formula  space group  method  result
UCuRbS$_3$  Cmcm, #63  r2SCAN  U spin moment magnitude (with SOC) 1.81 Bohr magnetons; total spin magnetic moment with spin-orbit coupling 1.89 μB per formula unit
PuYCsI$_6$  P312, #149  r²SCAN+U  Pu spin moment magnitude (with SOC) 5.44 Bohr magnetons; total spin magnetic moment with spin-orbit coupling 5.86 μB per formula unit
AuCoSr$_2$N  P4/mmm, #123  r2SCAN  Co spin moment magnitude (with SOC) 1.30 Bohr magnetons
NpInNaCl$_6$  P$\bar{3}$1c, #163  r²SCAN+U  Np spin moment magnitude (with SOC) 2.74 Bohr magnetons; total spin magnetic moment with spin-orbit coupling 2.87 μB per formula unit